With r2SCAN meta-GGA, we obtain for CdTe (F-43m) with Sb on 6.25% of the Te sites (9.0×10²⁰ cm⁻³) (periodic array of neutral dopants, at the undoped r2SCAN+rVV10 lattice, no spin-orbit coupling) (remark: not checked against measurements) a retained spectral weight (unfolded band, Fermi surface) of 64 %, an antimony admixture in the band at the Fermi energy of 22 % and a projected weight of the undoped band on the atom to be replaced, at the Fermi surface of 5.2 %.
With HSE06 on r²SCAN geometries, we obtain for cubic BN (F-43m) doped with O on 1.56% of the N sites (1.3×10²¹ cm⁻³) (periodic dopants in charge state q = 0, undoped lattice parameters from r2SCAN, w/o SOC) (remark: not checked against measurements) a retained spectral weight (unfolded band, Fermi surface) of 63 %, an oxygen admixture in the band at the Fermi energy of 6.8 % and a projected weight of the undoped band on the atom to be replaced, at the Fermi surface of 0.6 %.
With r2SCAN meta-GGA, we obtain for the F-43m AlP host with cadmium incorporated at 3.12% of the aluminum lattice positions (7.6×10²⁰ cm⁻³) (periodic dopants in charge state q = 0, undoped lattice parameters from r2SCAN, w/o SOC) (remark: not checked against measurements) a retained spectral weight (unfolded band, Fermi surface) of 62 %, a cadmium admixture in the band at the Fermi energy of 7.5 % and a projected weight of the undoped band on the atom to be replaced, at the Fermi surface of 0.5 %.
With LAK on r²SCAN geometries, we obtain for the F-43m AlAs host with germanium incorporated at 3.12% of the arsenic lattice positions (6.8×10²⁰ cm⁻³) (periodic dopants in charge state q = 0, undoped lattice parameters from r2SCAN, w/o SOC) (remark: not checked against measurements) a retained spectral weight (unfolded band, Fermi surface) of 63 %, a germanium admixture in the band at the Fermi energy of 19 % and a projected weight of the undoped band on the atom to be replaced, at the Fermi surface of 2.6 %.